DFT results

rev-vdW-DF2//r²SCAN+rVV10 predicts that the etch step (*O)2(*S)SiF + HCl(g) → (*O)(*S)SiClF + *OH (HCl breaking the Si-O back bond; S in place of one of the site's O neighbours) on α-cristobalite SiO2(101) with 4.9 single silanols per nm² (1.63 nm² cell) (remark: r2SCAN+rVV10 missed its lab check on barriers) has an activation barrier (from the adsorbed state) of 1.41 eV, a transition-state energy (relative to the separated reactants) of 1.10 eV and a reverse barrier of 0.27 eV.

r²SCAN+rVV10 gives the etch step (*Si)2(*SiH)SiF + HF(g) → (*Si)2SiF2 + *SiH2 (HF breaking the Si-Si dimer bond) on Si(100)(2×1)-H, one H atop each dimer atom (1.18 nm² surface cell) (remark: this method missed its lab check on barriers) an activation barrier (from the adsorbed state) of 1.46 eV, a transition-state energy (relative to the separated reactants) of 1.08 eV and a reverse barrier of 2.67 eV.

rev-vdW-DF2//r²SCAN+rVV10 predicts that the reaction N-H* + SiHCl3 → N-SiHCl2* + HCl on non-crystalline Si3N4 with 4.3 surface NH2 and 4.3 surface NH per square nanometer (1.16 nm² supercell) (remark: r2SCAN+rVV10 missed its lab check on barriers; includes a surface proton's move; its edge-sharing tetrahedra may be unusually reactive; one patch of a glass that a learned potential made; the slab has a lower form) has an activation barrier (from the adsorbed state) of 0.53 eV.

RPBE//r²SCAN+rVV10 predicts that the reaction SiH3CH3(g) → SiH3* + CH3* (dissociative adsorption; SiH3 goes to the Ge atom and CH3 to the Si atom) at the two atoms of one dimer (bare Si and bare Ge) on otherwise H-covered Si(001)-2×1 (2.36 nm² cell) (remark: r2SCAN+rVV10 missed its lab check on barriers) has an activation barrier (from the adsorbed state) of 1.41 eV, a transition-state energy (relative to the separated reactants) of 1.54 eV, a reverse barrier of 2.95 eV and an overall barrier (largest rise from any state to a later one) of 1.54 eV.